Computed values

amorphous SiO2 bearing 4.1 OH per nm², with adsorbed NH2, associative (non-dissociative) adsorption at 0.69 nm⁻² by r2SCAN+rVV10 (remark: this method missed its lab check; one small patch, and a learned potential made the glass; the surface is metastable, as it has a lower form) -> adsorption energy (negative if bound) -0.74 eV
benzaldehyde adsorbed on Mo(110), with half a layer of O in threefold hollows (2×1), associative (non-dissociative) adsorption at 0.89 nm⁻² by vdW-DF2 (remark: not checked against measurements) -> adsorption energy (negative if bound) -0.87 eV
GaEt3 adsorbed on Si(100)-(2×1), with one OH and one H on each dimer, and every OH on the same side of the row, associative (non-dissociative) adsorption at 0.85 nm⁻² by r2SCAN+rVV10 (remark: not checked against measurements) -> adsorption energy (negative if bound) -1.02 eV
phenol adsorbed on amorphous Al2O3 with 7.2 OH per nm², associative (non-dissociative) adsorption at 0.90 nm⁻² by ωB97M-V//r2SCAN+rVV10 (remark: not checked against measurements; one small patch, and a learned potential made the glass; the surface is metastable, as it has a lower form) -> adsorption energy (negative if bound) -1.20 eV
atomic S adsorbed on hydroxylated monoclinic HfO2(-111), with 2.3 terminal OH and 2.3 bridging OH per nm², surface coverage 0.76 /nm² by rev-vdW-DF2//r2SCAN+rVV10 (remark: not checked against measurements; a bond of the surface opens) -> adsorption energy (negative if bound) -2.26 eV
SiMe3(NEt2) adsorbed on Ru(0001), with a full layer of H in fcc hollows, associative (non-dissociative) adsorption at 0.99 nm⁻² by r2SCAN+rVV10 (remark: not checked against measurements; at best metastable, as a reacted form is lower in r2SCAN+rVV10) -> adsorption energy (negative if bound) -0.74 eV
Pt(MeCp)Me3 adsorbed on amorphous Si3N4 with 4.3 NH2 and 4.3 NH per nm², coverage 0.86 per nm², intact by ωB97M-V//r2SCAN+rVV10 (remark: not checked against measurements; one small patch, and a learned potential made the glass; the surface is metastable, as it has a lower form) -> adsorption energy (negative if bound) -0.88 eV